First-principles data

| compound | space group | method | result |
|---|---|---|---|
| Sr₂SiS₄ | Pnma, #62 | r²SCAN+rVV10 | field gradient Vzz (Si) -0.56 ×10²¹ V/m²; field gradient's asymmetry (Si) 0.58 |
| PtBaF₆ | R-3m, #166 | r2SCAN | field gradient Vzz (Ba) 1.68 ×10²¹ V/m²; field gradient's asymmetry (Ba) 0.00; quadrupole coupling size (Ba) 9.60 MHz; highest NQR line (Ba) 4.80 MHz; field gradient Vzz (F) 21.2 ×10²¹ V/m²; field gradient's asymmetry (F) 0.18 |
| SnInAg₂Te₄ | I-42m, #121 | r²SCAN+rVV10 | field gradient Vzz (Ag) -0.64 ×10²¹ V/m²; field gradient's asymmetry (Ag) 0.00; field gradient Vzz (In) -1.12 ×10²¹ V/m²; field gradient's asymmetry (In) 0.00; quadrupole coupling size (In) 20.9 MHz; highest NQR line (In) 3.48 MHz |
| FrCmPo₂ | R-3m, #166 | r²SCAN+rVV10 | field gradient Vzz (Fr) -23.1 ×10²¹ V/m²; field gradient's asymmetry (Fr) 0.00; field gradient Vzz (Po) 0.141 ×10²¹ V/m²; field gradient's asymmetry (Po) 0.60 |
| Rb₂SbBrCl₆ | P-1, #2 | r²SCAN+rVV10 | field gradient Vzz (Sb) 6.25 ×10²¹ V/m²; field gradient's asymmetry (Sb) 0.14; quadrupole coupling size (Sb) 82.0 MHz; highest NQR line (Sb) 24.5 MHz; field gradient Vzz (Br) 7.07 ×10²¹ V/m²; field gradient's asymmetry (Br) 0.50 |
| VMoFe2 | P4/mmm | r2SCAN | field gradient Vzz (V) -1.14 ×10²¹ V/m²; field gradient's asymmetry (V) 0.00; quadrupole coupling size (V) 1.43 MHz; highest NQR line (V) 0.307 MHz; field gradient Vzz (Mo) 1.04 ×10²¹ V/m²; field gradient's asymmetry (Mo) 0.00 |
| Fe15ZnAl4 | P4/mmm | r2SCAN | field gradient Vzz (Zn) 0.17 ×10²¹ V/m²; field gradient's asymmetry (Zn) 0.00; quadrupole coupling size (Zn) 0.489 MHz; highest NQR line (Zn) 0.147 MHz |
| Al₂Cu₂PdIrZr₂ | P-4m2, #115 | r2SCAN | field gradient Vzz (Zr) 2.43 ×10²¹ V/m²; field gradient's asymmetry (Zr) 0.92; quadrupole coupling size (Zr) 10.3 MHz; highest NQR line (Zr) 2.77 MHz; field gradient Vzz (Pd) -1.18 ×10²¹ V/m²; field gradient's asymmetry (Pd) 0.00 |
| Ga₅InSr₃Ba₂ | P-6m2, #187 | r2SCAN | field gradient Vzz (Ba) -5.01 ×10²¹ V/m²; field gradient's asymmetry (Ba) 0.00; quadrupole coupling size (Ba) 28.6 MHz; highest NQR line (Ba) 14.3 MHz; field gradient Vzz (In) 3.28 ×10²¹ V/m²; field gradient's asymmetry (In) 0.00 |
| Al₂AgKCl₈ | R-3, #148 | r²SCAN+rVV10 | field gradient Vzz (K) -0.31 ×10²¹ V/m²; field gradient's asymmetry (K) 0.00; quadrupole coupling size (K) 0.459 MHz; highest NQR line (K) 0.229 MHz; field gradient Vzz (Ag) -0.79 ×10²¹ V/m²; field gradient's asymmetry (Ag) 0.00 |
| InY₂C | P6₃/mmc, #194 | r2SCAN | field gradient Vzz (Y) 1.40 ×10²¹ V/m²; field gradient's asymmetry (Y) 0.00; field gradient Vzz (In) -33.5 ×10²¹ V/m²; field gradient's asymmetry (In) 0.00; quadrupole coupling size (In) 625 MHz; highest NQR line (In) 104 MHz |
| Pb₂AsI | R-3m, #166 | r²SCAN+rVV10 | field gradient Vzz (I) 14.9 ×10²¹ V/m²; field gradient's asymmetry (I) 0.00; quadrupole coupling size (I) 247 MHz; highest NQR line (I) 74.2 MHz |